DFT results

## monoclinic PbAlGaO4 [Cc]
LDA results
remark: doubtful: it includes the strain energy of another functional's geometry
excess enthalpy over a mechanical mixture of Ama2 PbGa2O4 and Ama2 PbAl2O4: 5.389 meV atom⁻¹